Compound; Functional; Calculated smallest same-k valence-to-conduction gap with SOC [eV]
double perovskite LiLa2TaO6; r2SCAN; 4.52